a-SiO2 (4.1 Si-CH3/nm²), surface Si atom (bonded to 3 O, and to C of the adsorbate; 1.9 Å below the adsorbate-free surface's top heavy atom) beside reacted C2H4 (turned into C3H7 (with CH3 from the slab, on Si)), at a coverage of 0.69/nm² by r²SCAN on r²SCAN+rVV10 geometries (remark: one small patch, and a learned potential made the glass; other products may be lower) -> Si Bader charge (ground state) 3.12 e, net Bader charge of the core-ionized silicon atom, core-hole charge included 2.96 e
clean RuAl(110), Si atom (bonded to 4 C) of intact adsorbed SiMe4, at a coverage of 1.00/nm² by r²SCAN on r²SCAN+rVV10 geometries -> Si Bader charge (ground state) 2.79 e
beta-Si3N4, Ge incorporated on the N sublattice, charge +1, on the N site with 3 Si at 1.73 Å, atom: Si with 3 N at 1.70 to 1.72 Å and 1 Ge at 2.19 Å, 2.2 Å from the defect by DFT-r2SCAN -> net Bader charge on Si in the ground state 2.89 e, Bader charge difference Δq of Si (defective minus pristine crystal) -0.22 e
0.25 ML O(hcp)/Ru(0001)-(2×2), Si atom (in Cl4Si2; bonded to 2 Cl and Si, and to 2 Ru of the surface) of reacted Si2Cl6 (split into Cl4Si2 (on O and Ru) and 2 × Cl (on Ru)), at a coverage of 0.99/nm² by r²SCAN on r²SCAN+rVV10 geometries (remark: other products may be lower) -> Si Bader charge (ground state) 1.55 e, net Bader charge of the core-ionized silicon atom, core-hole charge included 0.41 e, screening electrons gained by the adsorbate with the core hole (Bader count, which overstates charge transfer) 1.15
amorphous Al2O3 with 7.2 OH per nm², Si atom (bonded to 3 Cl and Si) of intact adsorbed Si2Cl6, coverage 0.90 per nm² by r²SCAN on r²SCAN+rVV10 geometries (remark: one small patch, and a learned potential made the glass; the surface is metastable, as it has a lower form; a bond of the surface opens) -> Si Bader charge (ground state) 2.04 e, net Bader charge of the core-ionized silicon atom, core-hole charge included 1.38 e, screening electrons gained by the adsorbate with the core hole (Bader count, which overstates charge transfer) 0.09
4H-SiC in P63mc, Ge on Si's site next to O on C's site, 4H polytype, charge 0, on the Si site with 4 C at 1.89 to 1.90 Å and the C site with 4 Si at 1.89 Å, atom: Si with 1 O at 1.68 Å and 3 C at 1.84 to 1.91 Å, 1.7 Å from the defect by DFT-r2SCAN -> net Bader charge on Si in the ground state 2.87 e, Bader charge difference Δq of Si (defective minus pristine crystal) 0.11 e
clean Si(100)-p(2×2) with buckled dimers, Si atom (in C3H9Si; bonded to 3 C, and to Si of the surface) of reacted SiMe3(OH) (split into C3H9Si (on Si) and OH (on Si)), at a coverage of 0.85/nm² by r²SCAN on r²SCAN+rVV10 geometries (remark: other products may be lower) -> Si Bader charge (ground state) 2.39 e, net Bader charge of the core-ionized silicon atom, core-hole charge included 0.95 e, screening electrons gained by the adsorbate with the core hole (Bader count, which overstates charge transfer) 1.06
clean CoSi2(111) with the surface stacking sequence Si/Co/Si, surface Si atom (bonded to 3 Co and 2 Si, and to N of the adsorbate; 0.1 Å above the adsorbate-free surface's top heavy atom; one of 3 alike) beside intact adsorbed Hf(NEtMe)4, at a coverage of 0.91/nm² by r²SCAN on r²SCAN+rVV10 geometries -> Si Bader charge (ground state) 0.91 e, net Bader charge of the core-ionized silicon atom, core-hole charge included 0.06 e
clean C54 TiSi2(001) surface, surface Si atom (bonded to H, 3 Ti and 2 Si; 0.1 Å above the adsorbate-free surface's top heavy atom) beside reacted HCl (split into Cl (on Ti) and H (on Si and Ti)), at a coverage of 0.64/nm² by r²SCAN on r²SCAN+rVV10 geometries (remark: the thin slab distorts; the surface is metastable, as it has a lower form; includes a rearrangement of the slab; other products may be lower) -> Si Bader charge (ground state) 0.14 e, net Bader charge of the core-ionized silicon atom, core-hole charge included -0.49 e
bare NiSi(010), in the setting Pnma, whose b is the shortest axis, surface Si atom (bonded to 4 Ni and Si, and to Cl and Ta of the adsorbate; level with the adsorbate-free surface's top heavy atom) beside intact adsorbed TaCl5, coverage 0.89 per nm² by r²SCAN on r²SCAN+rVV10 geometries (remark: the thin slab distorts; the surface is metastable, as it has a lower form; at best metastable, as a reacted form is lower) -> Si Bader charge (ground state) 0.73 e, net Bader charge of the core-ionized silicon atom, core-hole charge included -0.01 e
zinc-blende SiGe, native Ge interstitial, ordered alloy, charge state 0 by DFT-r2SCAN (remark: metastable, as the same atoms form a lower defect; leaves out electrons in basins with no nucleus) -> atoms-in-molecules (AIM) charge of one silicon atom 1.3 Å from the defect's center 0.06 e, atoms-in-molecules (AIM) charge of one germanium atom 1.3 Å from the defect's center -0.04 e, average net Bader charge of 2 germanium atoms at a distance of 2.4 Å from the defect centre -0.39 e, Bader charge on a single Ge atom at 2.9 Å from the defect centre, the lower of 2 distinct values there -0.41 e, net Bader charge of one germanium atom located 2.9 Å from the center of the defect, for the higher-valued of 2 kinds of site there -0.35 e, average net Bader charge of 4 silicon atoms at a distance of 3.6 Å from the defect centre 0.40 e